orthorhombic TaPt [Cmcm], (001) facet, 13.4 Å film by GGA-PBEsol -> surface energy σ 2.61 J/m²